DFT-r2SCAN predicts that Au on the Zn site (site 2 of 2) in Zn5In2S8 (I-4m2) (substitution level 1/10) has a lattice constant a of 7.675 Å, a lattice constant c of 11.04 Å, a mean distance from the doped site to its 4 nearest neighbours of 2.531 Å and a change in volume per atom of 0.271 %.